hybrid DFT (HSE06) predicts that S on Ge's site next to a vacancy of Ge in diamond-cubic Ge (space group Fd-3m) (at the measured lattice, charge -1, spin 1/2, about Cs symmetry, nucleus: Ge with 3 Ge at 2.48 to 2.53 Å, with the most spin, mean of 2 alike) (remark: probably depends on the cell's size; sensitive to the k-mesh; the isotropic part lacks core polarization) has a principal HFCC A(⁷³Ge), smallest in magnitude of -180 MHz, an intermediate-magnitude principal value of the ⁷³Ge hyperfine tensor of -182 MHz and a principal ⁷³Ge HFCC of greatest magnitude of -201 MHz.